ZnBaP2 (P21/m) was studied in r2SCAN+rVV10, where its E_f equals -0.8 eV per atom.
Within r2SCAN meta-GGA, TiSiO4 (titanium orthosilicate) (I-4) is found to have an E_f of -3.1 eV per atom.